crystal	system	functional	remark	result
amorphous In-Zn oxide (In:Zn = 1:2)	In atom (with a share of the trapped electrons; neighbours O at 2.18, 2.20, 2.26 and 2.36 Å; nearest metal Zn at 2.68 Å; 3.21 Å from the defect) at interstitial H (charge -1; as a hydroxyl; nearest metals Zn at 2.5 Å, Zn at 2.5 Å, Zn at 2.7 Å, In at 2.9 Å and Zn at 3.1 Å)	HSE06 on r2SCAN geometries	such values missed their lab check, which had only other elements; a learned potential made the glass; it may ionize in a larger cell; metals trap two of the electrons, and in HSE06 such forms are almost never as stable as charge +1; includes a lasting rearrangement of the glass	quadrupole coupling C_Q of ¹¹⁵In -258 MHz; field-gradient asymmetry η 0.27
CO on free-standing graphene	coverage 0.77 per nm², intact	r2SCAN+rVV10	-	deformation energy of the surface 0.00 eV; deformation energy of the adsorbate 0.00 eV; interaction energy of the deformed adsorbate and surface -0.13 eV; nonlocal dispersion term of the adsorption energy -0.08 eV; zero-point energy change on adsorption 0.01 eV; highest harmonic wavenumber of the adsorbate 2183 cm-1